Simulation summary

chromium antimonate (CrSbO4) (Cmmm), temperature: 300, mass of: Sb, mass: 52.0
functional: Boltzmann equation in r2SCAN+U, with Sb's mass set to 52
r2SCAN+U BTE mode-averaged phonon linewidth normalized by frequency at 300 K with mass substitution on one element: 0.55 %
relative coherence contribution to the lattice thermal conductivity at 300 K (BTE, r2SCAN+U, mass of one element modified): 0.32 %
proportion of heat-carrying phonon scattering caused by 4-phonon interactions at 300 K (Peierls-Boltzmann equation, r2SCAN with a Hubbard U correction, one element assigned a different mass): 4.5 %
phonon mean free path at 50% cumulative lattice thermal conductivity at 300 K (BTE, r2SCAN+U, one element's mass changed): 72.8 nm

KGdCuO3 (C2/m), temperature: 300, mass of: K, mass: 132.9
functional: Boltzmann equation in r2SCAN+U, with K's mass set to 132.9
r2SCAN+U BTE mode-averaged phonon linewidth normalized by frequency at 300 K with mass substitution on one element: 2.16 %
relative coherence contribution to the lattice thermal conductivity at 300 K (BTE, r2SCAN+U, mass of one element modified): 5.74 %
proportion of heat-carrying phonon scattering caused by 4-phonon interactions at 300 K (Peierls-Boltzmann equation, r2SCAN with a Hubbard U correction, one element assigned a different mass): 8.4 %
phonon mean free path at 50% cumulative lattice thermal conductivity at 300 K (BTE, r2SCAN+U, one element's mass changed): 29.8 nm

Ra2CrNbO6 (P63/mmc), temperature: 300, mass of: Ra, mass: 137.3
functional: Boltzmann equation in r2SCAN+U, with Ra's mass set to 137.3
r2SCAN+U BTE mode-averaged phonon linewidth normalized by frequency at 300 K with mass substitution on one element: 1.80 %
relative coherence contribution to the lattice thermal conductivity at 300 K (BTE, r2SCAN+U, mass of one element modified): 10.93 %
proportion of heat-carrying phonon scattering caused by 4-phonon interactions at 300 K (Peierls-Boltzmann equation, r2SCAN with a Hubbard U correction, one element assigned a different mass): 4.3 %
phonon mean free path at 50% cumulative lattice thermal conductivity at 300 K (BTE, r2SCAN+U, one element's mass changed): 61.6 nm

Mg30ZnNiO32 (P4/mmm), temperature: 300, mass of: Zn, mass: 118.7
functional: Boltzmann equation in r2SCAN+U, with Zn's mass set to 118.7
r2SCAN+U BTE mode-averaged phonon linewidth normalized by frequency at 300 K with mass substitution on one element: 0.81 %
proportion of heat-carrying phonon scattering caused by 4-phonon interactions at 300 K (Peierls-Boltzmann equation, r2SCAN with a Hubbard U correction, one element assigned a different mass): 4.7 %
phonon mean free path at 50% cumulative lattice thermal conductivity at 300 K (BTE, r2SCAN+U, one element's mass changed): 557.5 nm